With r²SCAN molecular dynamics, we obtain for the recoil ejection of Al from the surface of reconstructed amorphous Al2O3 with OH (kick along the outward normal to the Al atom, which has 4 Al-O bonds to the surface and lies 3.04 Å below the highest atom, 1.11 nm² cell at 0 K, one trajectory after a recoil of 20.33 eV) (remark: a learned potential made the glass) a greatest force pulling the Al back of 7.20 eV/Å, a rise of the Al at the greatest force of 1.87 Å, an angle of its flight from the normal (as the Al comes clear) of 2 degrees, a kinetic energy of its lateral motion (as the Al comes clear) of 0.00 eV, a kinetic energy of the slab (as the Al comes clear) of 1.44 eV and a largest displacement in the slab (as the Al comes clear) of 1.73 Å.
With rev-vdW-DF2, we obtain for the band of the rock of CH3 bonded to Si (mixed with the antisymmetric Si-C stretch of CH3 bonded to Si; the 3rd highest in wavenumber of 3 such; 2 modes per cell) at the reacting site after the step SiMe3(NMe2) → SiMe3* + NMe2* on bare α-quartz SiO2(0001) with a siloxane-bridged termination (1.4 nm² cell) (remark: not checked against measurements; the product may have lower forms) an infrared intensity (per cell, field normal to the surface) of 13 km/mol.
Calculations on substitutional Re in cubic diamond (C) (charge +1, 2 unpaired electrons, no free-carrier scattering) with PBEsol (partly with r²SCAN force constants) + T-matrix and Boltzmann transport (remark: the same calculation in r2SCAN missed its lab check on dopants that give free carriers; leaves out scattering by the defect's spin or reorientation; from a small supercell, whose images affect the defect strongly) yield a threshold defect concentration (lowering the lattice thermal conductivity at 300 K by 10%) of 1.2e+18 cm⁻³ and a threshold defect concentration (lowering the lattice thermal conductivity at 300 K by 50%) of 1.5e+19 cm⁻³.
With PBEsol, we obtain for an ordered alloy with zirconium at a site fraction x = 1/16 on the ruthenium sublattice of Ru (P63/mmc) (neutral Ru15Zr cell of symmetry P-6m2, in tension along [0001], other stresses relaxed) (remark: not checked against measurements; earlier instabilities weren't tested; the pure host has one before its peak) an ideal tensile strength (first peak of the true stress) of 35.7 GPa, an engineering tensile strain at the peak stress of 12.5 % and a change in the ideal tensile strength from the pure host's of -25.2 %.
With HSE06 on r²SCAN geometries, we obtain for a Ga atom (bonded to 5 O; 3.42 Å from the defect) at interstitial H (charge -1; as H on metal; nearest metals In at 1.8 Å, In at 3.0 Å, Ga at 3.1 Å, Ga at 3.2 Å and Ga at 3.2 Å) in amorphous In-Ga-Zn oxide (In:Ga:Zn = 1:4:1) (remark: such values missed their lab check; a learned potential made the glass; usually not the lowest form at this charge; includes a lasting rearrangement of the glass) a quadrupole coupling C_Q of ⁷¹Ga of 11.1 MHz.
With harmonic transition-state theory on optB88-vdW//rev-vdW-DF2, we obtain for the reaction CH2CCHCCH* → CH2CCHC* + CH* on Sc/Si-terminated ScSi(010) (axes c < a < b) (remark: the same calculation in rev-vdW-DF2 missed its lab check on barriers) a log10 of the forward rate constant in s⁻¹ (200 °C) of 2.0, a log10 of the forward rate constant in s⁻¹ (300 °C) of 3.9, a log10 of the forward rate constant in s⁻¹ (400 °C) of 5.3, a log10 of the backward rate constant in s⁻¹ (300 °C, per site at unit coverages) of 6.1 and a log10 of the reaction probability per collision from the gas (300 °C) of 0.0.
With rev-vdW-DF2, we obtain for a 3-atom Nb cluster on β-Si3N4(10-10) with 4.5 NH2 and 4.5 NH per nm² (unreacted with the surface) (remark: the same calculation in r2SCAN+rVV10 missed its lab check; may include a change of the surface itself; rests on an intact structure that is metastable against reacting with the surface; the flat form isn't level) an energy of the heaped or upright form less the flat-lying form of 0.45 eV.
With RPBE, we obtain for Sc solute at the CSL-matched Cu(111)‖Ru(0001) interface (one solute atom per 0.72 nm², matched at 13:12 surface cells, rotated by 16.1°, Ru strained by -2.7% and -2.7%) (remark: the same calculation in r2SCAN missed its lab check; an idealized interface, with no sites tried inside the Ru; the conductor would break within itself first) a Rice-Wang change in the work of separation per solute atom (negative if embrittling) (solute on the Ru fracture surface) of -0.15 eV.
Calculations on an F atom (in C4F5; bonded to C, and to Hf of the surface) of reacted hexafluorobutadiene (split into C4F5 (on Hf and O) and F (on Hf)) on fluorine-terminated m-HfO2(001) with a bridging F density of 7.6 nm⁻² (coverage 0.95 per nm²) with r²SCAN ΔSCF on r²SCAN+rVV10 geometries (remark: its lab check passed, but had no case like this; one of several forms of this termination; the surface is metastable, as it has a lower form; other products may be lower) yield a core-level F 1s binding energy (from the vacuum level of the adsorbate-free surface, calibrated to one measured line) of 693.48 eV.
With r²SCAN on r²SCAN+rVV10 geometries, we obtain for a surface Ga atom (bonded to 3 O, and to N of the adsorbate; level with the adsorbate-free surface's top heavy atom) beside the adsorbed product of the step NH3 → NH2* + H* (NH3 dissociates at a bond to H) on pristine (010) facet of β-phase Ga2O3 (coverage 0.73 per nm²) (remark: the surface is metastable, as it has a lower form; the product may have lower forms) a Bader charge of Ga (ground state) of 1.84 e and a Bader charge of Ga (with the core hole, counting its charge) of 2.23 e.
With r²SCAN ΔSCF on r²SCAN+rVV10 geometries, we obtain for a Cl atom (bonded to Al and 2 Ru of the surface) of reacted TaCl5 (split into Cl4Ta (on Al and Ru) and Cl (on Al and Ru)) on bare RuAl(110) (coverage 1.00 per nm²) (remark: not checked against measurements; other products may be lower) a core-level Cl 2p3/2 binding-energy shift (relative to Cl bonded to Ta in gaseous TaCl5, a mean over 5 such atoms, after adding the adsorbate-free surface's work function) of -2.33 eV, an initial-state part of the Cl 2p3/2 shift (relative to Cl bonded to Ta in gaseous TaCl5, a mean over 5 such atoms, after adding the adsorbate-free surface's work function) of 0.32 eV and a final-state (screening) part of the Cl 2p3/2 shift (relative to Cl bonded to Ta in gaseous TaCl5, a mean over 5 such atoms, after adding the adsorbate-free surface's work function) of -2.65 eV.
Calculations on one He atom in Y2O3 glass (at one cell's bottleneck, in a ring of 3 Y and 3 O atoms, centred 1.77 Å from the nearest atom of the undisturbed glass, closest contact He to O 2.06 Å) with r²SCAN+rVV10 (remark: not checked against measurements; a learned potential made the glass; bonds of the glass change; counted from a lower form of the glass) yield a barrier to permeation (highest point of the easiest path through the glass, relative to the free gas) of 1.62 eV, a barrier to diffusion (highest point of the easiest path through the glass, relative to the lowest site) of 1.38 eV and a zero-point correction to the barrier to permeation of 0.09 eV.